Within r2SCAN+rVV10, a Ru atom (in C12H15Ru; bonded to H and 7 C, and to Si of the surface) of reacted (benzene)(1,3-cyclohexadiene)ruthenium (turned into C12H15Ru (with H from the slab, on Si)) on H-terminated Si0.5Ge0.5(100)-(2×1) (one H per dimer atom) (coverage = 0.82/nm2) (remark: one random arrangement of the alloy; other products may be lower) is found to have a bond distance R(Ru–H) of 1.64 angstrom, a minimum bond distance r_min(Ru–C) of 2.12 angstrom, a longest Ru–C bond length of 2.57 angstrom, an adsorbate–surface Ru–Si bond length of 2.33 angstrom and a z coordinate relative to the highest non-hydrogen atom of the slab without adsorbate of 2.3 angstrom.
Within scalar-relativistic PBE0, a neutral B atom interacting with a neutral F atom in vacuum (lowest electronic state found, head-on collision, vs. center-of-mass energy) (remark: not checked against measurements) is found to have a distance of closest approach r0 at E = 1 eV of 0.896 angstrom, a distance of closest approach r0 at E = 3 eV of 0.872 angstrom, a distance of closest approach r0 at E = 10 eV of 0.808 angstrom, a distance of closest approach r0 at E = 30 eV of 0.705 angstrom, a distance of closest approach r0 at E = 100 eV of 0.548 angstrom and a distance of closest approach r0 at E = 300 eV of 0.3755 angstrom.
a coherent rutile TiO2/GeO2 multilayer with periodic (001) stacking (alternating layers 7 and 1 cation planes thick, mechanically free) was studied in r2SCAN+rVV10 (remark: not checked against measurements), where its excess energy over the rutile end members, 0.875 TiO2 + 0.125 GeO2 equals 31.2 meV per formula unit.
Within r2SCAN meta-GGA, a Zn atom (bonded to 4 O; 2.92 Å from the defect) at interstitial H (charge +1; as a hydroxyl; nearest metals Ga at 2.4 Å, Ga at 2.4 Å, Zn at 2.4 Å, Ga at 2.7 Å and Zn at 2.9 Å) in amorphous In-Ga-Zn oxide (In:Ga:Zn = 1:2:1) (remark: not checked against measurements; a learned potential made the glass; without the cell's charged background, about 0.2 eV higher per unit of positive charge; with the core hole its sign may differ) is found to have an initial-state contribution to the Zn 1s binding energy shift from the average over Zn atoms in the defect-free film of -0.08 eV and a ΔEB(Zn 1s, initial state) with respect to the same site in the defect-free cell of 0.12 eV.
ZrO2 (polar orthorhombic Pca2₁) doped with Bi on 18.8% of the cation sublattice and charge-balanced by vacancies on 4.69% of O sites (fully relaxed, one Zr26Bi6O61 special quasirandom structure (SQS), single-domain, x_1 along the long axis and x_3 along P, with P referenced to fluorite) was studied in DFT (PBEsol) (remark: not checked against measurements; a more distorted form of the stress-free polar phase is lower; uncertain, as one strain is very soft), where its d33 equals 5.7 pm/V, its d31 equals -0.1 pm/V, its d32 equals -28.1 pm/V, its d15 equals -19.5 pm/V and its d24 equals 2.9 pm/V.
Within HSE06-D3(BJ)//r2SCAN+rVV10, the ligand transfer F* + Al(CH3)3 → CH3* + AlF(CH3)2, which hands CH3 to a top Al atom (originally bonded to 5 F) on α-AlF3 (11-20) surface (surface unit cell of 1.39 nm²) (remark: not checked against measurements) is found to have an energy of adsorption before the reaction step (negative if bound) of -1.93 eV, a reaction energy at infinite separation of both reactants and products of -0.32 eV, an energy of the adsorbed products relative to the separated reactants, before desorption of -2.09 eV and an E_des(product) of 1.77 eV.
the dissociation of gas-phase YHCl2⁺ into YHCl⁺ and Cl was studied in ωB97M-V//ωB97X-D3(BJ) (remark: not checked against measurements), where its ΔE of dissociation at 0 K equals 2.24 eV.
Mg-substituted wurtzite ZnO (50% of all cation sites) with substitution limited to every second c-plane cation layer (relaxed lattice, Zn24Mg24O48 simulation cell, single ferroelectric domain) was studied in r2SCAN+rVV10 (remark: this method missed its lab check), where its d33 equals 17.8 pm/V, its d31 equals -7.7 pm/V, its d15 equals -9.8 pm/V and its film piezoelectric modulus d33,f under substrate clamping, along c equals 8.72 pm/V.